Simulation summary

hexagonal BiInTi6 in P-6m2, No. 187 was studied in r2SCAN+SOC, where its enthalpy of formation equals -0.15 eV/atom.

rhombohedral GaInSSe2 in R3m, No. 160 was studied in PET-OMat-S+D3(BJ) (machine-learned potential), where its compression modulus equals 32 GPa.

rhombohedral Br6Li2Te in R-3, No. 148 was studied in DFT-LDA, where its enthalpy of formation equals -1.44 eV/atom.

BaPb2V6O18 in C2 (+3% shear strain between [001] and [010]) was studied in DFT (PBEsol), where its lowest zone-center optical phonon frequency (negative if imaginary) equals 30.42 cm⁻¹.